Q: What does SevenNet-0+D3(BJ) (machine-learned potential) give for ScAl6GaN8 (space group P3m1)?
A: The elastic constant C44 is 75.95 GPa, the Poisson's ratio (Hill average) is 0.306, the longitudinal speed of sound in a polycrystal is 9.262 km/s, the transverse speed of sound in a polycrystal is 4.895 km/s and the elastic Debye temperature is 732.8 K.

Task: estimate the PET-OMat-S+D3(BJ) (machine-learned potential) result for Cd4Zn3S6Se (space group R3m).
Answer: elastic constant C44 17.31 GPa, Poisson's ratio (Hill average) 0.350, longitudinal speed of sound in a polycrystal 4.354 km/s, transverse speed of sound in a polycrystal 2.093 km/s and elastic Debye temperature 246.0 K

Task: estimate the SevenNet-l3i5 (machine-learned potential) result for NbCrIr6 (space group P4/mmm).
Answer: elastic constant C44 171.3 GPa, Poisson's ratio (Hill average) 0.310, longitudinal speed of sound in a polycrystal 5.184 km/s, transverse speed of sound in a polycrystal 2.722 km/s and elastic Debye temperature 371.3 K

Task: estimate the PET-OMAD-S (machine-learned potential) result for Ta3Pt4 (space group I4/mmm).
Answer: elastic constant C44 120.2 GPa and Poisson's ratio (Hill average) 0.366

Task: estimate the PET-OMat-S (machine-learned potential) result for TiNb2Mn3 (space group P4/mmm).
Answer: elastic constant C44 56.67 GPa, Poisson's ratio (Hill average) 0.319, longitudinal speed of sound in a polycrystal 6.147 km/s, transverse speed of sound in a polycrystal 3.169 km/s and elastic Debye temperature 437.6 K

Q: What does MACE-MPA-0 (machine-learned potential) give for Y4AlSb5 (space group I4/m)?
A: The elastic constant C44 is 15.83 GPa, the Poisson's ratio (Hill average) is 0.279, the longitudinal speed of sound in a polycrystal is 3.832 km/s, the transverse speed of sound in a polycrystal is 2.121 km/s and the elastic Debye temperature is 228.2 K.

Q: What does SevenNet-l3i5 (machine-learned potential) give for Sc5FePd4 (space group P4/mmm)?
A: The elastic constant C44 is 11.63 GPa, the Poisson's ratio (Hill average) is 0.430, the longitudinal speed of sound in a polycrystal is 4.558 km/s, the transverse speed of sound in a polycrystal is 1.600 km/s and the elastic Debye temperature is 208.1 K.

Task: estimate the rigid-ion Morse (force field) result for CoZrO3 (space group R-3).
Answer: elastic constant C44 40.77 GPa, Poisson's ratio (Hill average) 0.331, longitudinal speed of sound in a polycrystal 6.273 km/s, transverse speed of sound in a polycrystal 3.155 km/s and elastic Debye temperature 460.1 K

Task: estimate the PET-MAD-S 1.6 (machine-learned potential) result for LiVTe2 (space group P63/mmc).
Answer: elastic constant C44 31.74 GPa, Poisson's ratio (Hill average) 0.208, longitudinal speed of sound in a polycrystal 4.034 km/s, transverse speed of sound in a polycrystal 2.450 km/s and elastic Debye temperature 290.0 K

Task: estimate the PET-OMat-S (machine-learned potential) result for Hf3IrAu2Al3 (space group P-62m).
Answer: elastic constant C44 85.35 GPa, Poisson's ratio (Hill average) 0.303, longitudinal speed of sound in a polycrystal 4.284 km/s, transverse speed of sound in a polycrystal 2.275 km/s and elastic Debye temperature 288.8 K

Q: What does EAM (force field) give for FePtAuCu (space group I-4m2)?
A: The elastic constant C44 is 77.37 GPa, the Poisson's ratio (Hill average) is 0.372, the longitudinal speed of sound in a polycrystal is 3.930 km/s, the transverse speed of sound in a polycrystal is 1.775 km/s and the elastic Debye temperature is 250.7 K.

Task: estimate the r²SCAN result for Sc3Cu2Ag3 (space group P-62m).
Answer: elastic constant C44 36.70 GPa, Poisson's ratio (Hill average) 0.321, longitudinal speed of sound in a polycrystal 4.571 km/s, transverse speed of sound in a polycrystal 2.347 km/s and elastic Debye temperature 298.8 K

Q: What does PET-MAD-S 1.6 (machine-learned potential) give for BaCaPt (space group P4/nmm)?
A: The elastic constant C44 is 15.24 GPa, the Poisson's ratio (Hill average) is 0.331, the longitudinal speed of sound in a polycrystal is 2.950 km/s, the transverse speed of sound in a polycrystal is 1.482 km/s and the elastic Debye temperature is 157.6 K.

Task: estimate the PET-OMat-S+D3(BJ) (machine-learned potential) result for LuAgSe2 (space group P-42_1m).
Answer: elastic constant C44 34.49 GPa, Poisson's ratio (Hill average) 0.279, longitudinal speed of sound in a polycrystal 3.539 km/s, transverse speed of sound in a polycrystal 1.959 km/s and elastic Debye temperature 230.2 K

Q: What does MACE-MPA-0 (machine-learned potential) give for Mg2ZrSnO6 (space group R3)?
A: The elastic constant C44 is 85.66 GPa, the Poisson's ratio (Hill average) is 0.272, the longitudinal speed of sound in a polycrystal is 7.336 km/s, the transverse speed of sound in a polycrystal is 4.104 km/s and the elastic Debye temperature is 597.4 K.

Q: What does r²SCAN give for Hf2Co6C (space group Fm-3m)?
A: The elastic constant C44 is 132.4 GPa, the largest spin moment on one atom is 0.459 μB, the Poisson's ratio (Hill average) is 0.288, the longitudinal speed of sound in a polycrystal is 5.721 km/s, the transverse speed of sound in a polycrystal is 3.121 km/s and the elastic Debye temperature is 460.1 K.